Computed values

With PBEsol, we obtain for PdIrSi2 (space group Pmn2_1) an atomic volume of 14.3 Å3/atom.